Simulation summary

Calculations on the (110) surface of TiNb in I4/mmm (14.7 Å film) with r²SCAN yield an electron work function of 3.43 eV.